DFT results

[DFT-r2SCAN] chalcopyrite cadmium tin diphosphide in I-42d, No. 122: LTC in the direction of easiest heat flow at 300 K from the phonon Boltzmann equation at the r2SCAN level = 17.71 W/m-K, isotope-pure κph at T = 300 K, averaged over directions (BTE, r2SCAN) = 17.98 W/m-K, four-phonon contribution to the total scattering rate of heat-carrying phonons at 300 K (BTE, r2SCAN) = 16.1 %, Λ at κ_cum/κL = 0.5 (r2SCAN phonon BTE, 300 K) = 334.2 nm, lattice contribution to the thermal conductivity along a at 300 K (Boltzmann transport, r2SCAN functional) = 16.98 W/m-K, b-axis κl at T = 300 K obtained by solving the BTE with the r²SCAN functional = 16.98 W/m-K [experiment: thermal conductivity = 14 W/(m K) (chalcopyrite, 300 K)]